First-principles data

- Nd2Co3Al9 (Cmcm): r²SCAN σ_abs/V for a small spherical nanoparticle in water at λ = 400–700 nm 9.5 μm²/μm³, σ_abs/V for a small spherical nanoparticle in water at λ = 700–1350 nm 3.3 μm²/μm³
- Sr5Zn6 (Cmmm, no. 65): r²SCAN σ_abs/V for a small spherical nanoparticle in water at λ = 400–700 nm 44 μm²/μm³, σ_abs/V for a small spherical nanoparticle in water at λ = 700–1350 nm 5.5 μm²/μm³
- WFe4Rh (F-43m, no. 216): r²SCAN σ_abs/V for a small spherical nanoparticle in water at λ = 400–700 nm 10 μm²/μm³, σ_abs/V for a small spherical nanoparticle in water at λ = 700–1350 nm 3.4 μm²/μm³
- VCoGa (P6_3/mmc, no. 194): r²SCAN σ_abs/V for a small spherical nanoparticle in water at λ = 400–700 nm 16 μm²/μm³, σ_abs/V for a small spherical nanoparticle in water at λ = 700–1350 nm 3.6 μm²/μm³
- HfCoNiSn (F-43m, no. 216): r²SCAN σ_abs/V for a small spherical nanoparticle in water at λ = 400–700 nm 12 μm²/μm³, σ_abs/V for a small spherical nanoparticle in water at λ = 700–1350 nm 5.9 μm²/μm³
- BaRhAs2 (Cmcm): r²SCAN σ_abs/V for a small spherical nanoparticle in water at λ = 400–700 nm 21 μm²/μm³, σ_abs/V for a small spherical nanoparticle in water at λ = 700–1350 nm 9.3 μm²/μm³
- Ni5Zn2Ge (I4/mmm): r²SCAN σ_abs/V for a small spherical nanoparticle in water at λ = 400–700 nm 22 μm²/μm³, σ_abs/V for a small spherical nanoparticle in water at λ = 700–1350 nm 4.0 μm²/μm³
- PrNiGa (Pnma, no. 62): r²SCAN σ_abs/V for a small spherical nanoparticle in water at λ = 400–700 nm 14 μm²/μm³, σ_abs/V for a small spherical nanoparticle in water at λ = 700–1350 nm 5.7 μm²/μm³
- BaSrZn (I4mm): r²SCAN σ_abs/V for a small spherical nanoparticle in water at λ = 400–700 nm 44 μm²/μm³, σ_abs/V for a small spherical nanoparticle in water at λ = 700–1350 nm 8.0 μm²/μm³
- Mg6NiAu5 (Cmmm, no. 65): r²SCAN σ_abs/V for a small spherical nanoparticle in water at λ = 400–700 nm 10 μm²/μm³, σ_abs/V for a small spherical nanoparticle in water at λ = 700–1350 nm 2.8 μm²/μm³
- La2ScAg3Sn4 (P-4m2, no. 115): r²SCAN σ_abs/V for a small spherical nanoparticle in water at λ = 400–700 nm 15 μm²/μm³, σ_abs/V for a small spherical nanoparticle in water at λ = 700–1350 nm 5.4 μm²/μm³
- Y3Mg3CuAgAl (P-6, no. 174): r²SCAN σ_abs/V for a small spherical nanoparticle in water at λ = 400–700 nm 25 μm²/μm³, σ_abs/V for a small spherical nanoparticle in water at λ = 700–1350 nm 5.4 μm²/μm³